Computed values

compound & symmetry & theory & energy of formation [eV per atom] \\
\hline
hexagonal PbZnMg & P6_3/mmc & DFT (r2SCAN) & 0.1 \\